Calculated properties

crystal; space group; system; method; result
tantalum platinum carbide Ta2Pt2C; P-3m1; -; r2SCAN; formation energy per atom -0.56 eV atom⁻¹
PtCuBe2; P21; -; r2SCAN; magnetic moment per atom 0.00 μ_B/atom
LiAu5; P6/mmm; -; r2SCAN; magnetic moment per atom 0.00 μ_B/atom
NaY8Mn7O24; P-1; -; r²SCAN+U; "maximum on-site magnetic moment 3.35 μ_B; μ_0M 0.67 T; magnitude of the spin polarization at the Fermi level 100 %; energy of the lowest non-ferromagnetic order relative to the ferromagnetic state 15.3 meV per magnetic atom"
Zn(N3)2; P21/c; -; r²SCAN+rVV10; atomic volume 13.3 Å^3/atom
HfMoSi; Pnma; elements: metals; r2SCAN; lowest E_f (antisite pair) 1.50 eV
strontium iridium arsenide SrIr2As2; P3221; -; r²SCAN+rVV10; magnetic moment per atom 0.00 μ_B/atom
Sc4Os7Ge6; Im-3m; -; r2SCAN; "D_calc 12.03 g/cm³; energy above the lowest-energy combination of other phases 29 meV atom⁻¹; atomisation energy per atom 6.14 eV atom⁻¹; electronic density of states at the Fermi level N(E_F) 0.87 per eV per atom"